Hg$_4$Po$_3$Te in P$\bar{4}$3m, No. 215, (3 1 1) face by r2SCAN+rVV10 => surface energy 0.3 J/m²
IrCr$_6$ScTe$_{12}$ in P$\bar{3}$1m, No. 162, (2$\bar{1}$$\bar{1}$1) face by r2SCAN => surface energy 0.5 J/m²
W$_4$Si in I4/m, No. 87, (1 2 1) face by r2SCAN => surface energy 2.9 J/m²
Li2CdGe3 in P3m1, (10-11) surface by r2SCAN => surface energy 0.5 J/m²
Ba2AgScO4 in P4/mmm, (110) surface by r2SCAN (remark: may be polar) => surface energy 1.8 J/m²
MgMnCo3Ge in P63mc, (0001) surface by r2SCAN+rVV10 => surface energy 1.9 J/m²
Li$_3$GeS$_2$ in P$\bar{3}$m1, No. 164, (10$\bar{1}$4) face by r2SCAN => surface energy 0.5 J/m²
Ga$_3$Co$_7$Cr$_4$ in R$\bar{3}$m, No. 166, (11$\bar{2}$0) face by r2SCAN => surface energy 2.3 J/m²